Simulation summary

With r²SCAN+rVV10, we obtain for TaMn3Ge2C2 (space group P3m1) an electronic DOS in a window of about ±0.2 eV centered on the Fermi energy of 0.318 states/eV per atom, a spin polarization near the Fermi level of -37.38 % and a maximum local spin moment of 2.388 μ_B.
With MS-PBEl, we obtain for hexagonal tantalum disilicide (at 10 GPa) an electronic DOS in a window of about ±0.2 eV centered on the Fermi energy of 0.326 states/eV per atom.
Calculations on WMoSi2C4 (space group P3m1) with HISS yield an electronic DOS in a window of about ±0.2 eV centered on the Fermi energy of 0.225 states/eV per atom.
Calculations on BaZn2Ni (space group R-3m, No. 166) with HSE12s+SOC yield an electronic DOS in a window of about ±0.2 eV centered on the Fermi energy of 0.551 states/eV per atom and an average vF of 5.428 10⁵ m/s.
With HISS, we obtain for TiAlSi (space group P3212, No. 153) an electronic DOS in a window of about ±0.2 eV centered on the Fermi energy of 0.442 states/eV per atom.
Calculations on Co2TiSi2 (space group I4/mmm, No. 139) with HSE12s yield an electronic DOS in a window of about ±0.2 eV centered on the Fermi energy of 0.335 states/eV per atom.
With GGA-PBEsol, we obtain for LaNi2As2 (space group I4/mmm) (+0.75% biaxial strain in the (001) plane) an electronic DOS in a window of about ±0.2 eV centered on the Fermi energy of 0.412 states/eV per atom, a strain-induced change in total energy of 0.991 meV atom⁻¹ and a mean in-plane normal stress in the tension-positive convention of 1.277 GPa.
With SG4, we obtain for HfAlSi (space group P-62m, No. 189) an electronic DOS in a window of about ±0.2 eV centered on the Fermi energy of 0.617 states/eV per atom.